First-principles data

formula & symmetry & case & theory & change in relaxation volume upon pair formation [Å3] & max. displacement of a matrix atom [Å] & Bader charge on W [e] & shortest tungsten-ruthenium distance [Å] & W off-site displacement [Å] & Bader charge on H [e] \\
\hline
Ru & P63/mmc & substitutional-interstitial W-H pair (W on the Ru site), 96-site cell, d_pair = 4.51 Å, 1 host neighbor in common, CN(H–Ru) = 6 & r2SCAN & 0.0 & 0.05 & 0.88 & 2.63 & 0.01 & -0.20 \\